Calculated properties

According to r²SCAN, Zn solute diffusion along the fcc-Al Σ7 (321)/[-111] symmetric tilt GB (remark: this method missed its lab check) has an energy penalty for substitutional occupancy by Zn relative to its most stable state there of 0.00 eV, an energy of substitutional Zn paired with an Al-site vacancy, relative to the lowest-energy Zn state there of 0.33 eV and a relative energy of the Zn interstitial or interstitialcy, referenced to the most stable Zn state there of 0.31 eV.
According to RPBE//r2SCAN+rVV10, the reaction HfCl4 → HfCl3* + Cl* on pristine Ir(111) (1.02 nm² supercell) (remark: r2SCAN+rVV10 missed its lab check on barriers) has an activation energy Ea referenced to the adsorbed state of 0.30 eV and an apparent barrier (transition state vs. separated reactants) of 0.39 eV.